{"formula": "Co1 Rh1 Sn1 Ti1", "sg": "F-43m, no. 216", "case": "(110) surface, 6.5 Å thick layer", "xc": "GAM", "remark": "not the ground state; doubtful", "E_vac − E_F [eV]": 4.1}
{"formula": "Au1 P1 Sr1", "sg": "I-4m2, no. 119", "xc": "PBEsol", "single-crystal elastic constant C33 [GPa]": 155.4, "single-crystal elastic constant C44 [GPa]": 30.05, "Voigt-Reuss-Hill Poisson ratio ν_VRH": 0.298, "longitudinal sound speed in the polycrystalline material [km s⁻¹]": 3.963, "transverse wave speed c_T in a polycrystalline solid [km s⁻¹]": 2.124, "Debye characteristic temperature from elastic data [K]": 249.8}
{"formula": "Cs2 O5 Se2", "sg": "P1, no. 1", "case": "antimony-for-selenium substitution (Sb_Se) (6-fold site), on 1 of 6 sublattice sites", "xc": "LDA", "total spin moment per cell [μ_B]": 1, "max. atomic spin moment m_s [μ_B]": 0.244}
{"formula": "TaW", "sg": "Fd-3m", "case": "(311) surface, 7.7 Å film", "xc": "r2SCAN", "density of states N(E) averaged over approximately E_F ± 0.2 eV [states/eV per atom]": 0.943}
{"formula": "ZrTiCu", "case": "(110) film, about 9 Å thick, with Li for the outermost Cu", "xc": "PBEsol", "magnetization M [μB per atom]": 0.2}
{"formula": "MgCN2", "sg": "R-3m", "case": "(10-10) surface, 5.6 Å film", "xc": "HISS", "remark": "doubtful: the cells may differ in a second way, such as a distortion that only some of them made, so their differences needn't come from the stated change", "VBM depth below vacuum [eV]": 6.4}
{"formula": "Al1 As4 B1 Ga2", "sg": "R3m, no. 160", "xc": "SevenNet-0 (machine-learned potential)", "G_VRH [GPa]": 28.90, "Hill-averaged Young's modulus [GPa]": 75.66, "single-crystal elastic constant C11 [GPa]": 104.2, "single-crystal elastic constant C12 [GPa]": 46.37, "single-crystal elastic constant C13 [GPa]": 40.72, "single-crystal elastic constant C33 [GPa]": 132.4}
{"formula": "Mo1 Nb1 Ti1 Zn1", "sg": "P4mm, no. 99", "xc": "LDA", "density of states N(E) averaged over approximately E_F ± 0.2 eV [states/eV per atom]": 0.842, "mean Fermi speed [10⁵ m/s]": 2.787}
{"formula": "Al5 As4 Ga1 In2 Sb4", "sg": "P1, no. 1", "xc": "HSE06", "mixing energy relative to Al5Ga3Sb4As4 and Al5In3Sb4As4 in the Cm structure [meV/atom]": 3.352}
{"formula": "orthorhombic InS", "sg": "Pnnm", "case": "Al substituting for S, 1 in 16", "xc": "PBEsol", "a [angstrom]": 3.926, "unit cell dimension b [angstrom]": 11.44, "unit cell dimension c [angstrom]": 3.927, "mean dopant-site bond length (CN = 3) [angstrom]": 2.705, "relative change in volume per atom [%]": -4.433}
{"formula": "Cl2 I4 Rb2 Th1", "sg": "C2/m, no. 12", "case": "neutral iodine monovacancy (V_I), supercell size: 36 atoms, reference: pure elements", "xc": "HSE06", "remark": "doubtful: it includes the strain energy of another functional's geometry", "defect formation energy [eV]": 3.3}
{"formula": "Na2AlF5", "sg": "C2/m", "xc": "HSE06", "volume [Å³ per atom]": 12}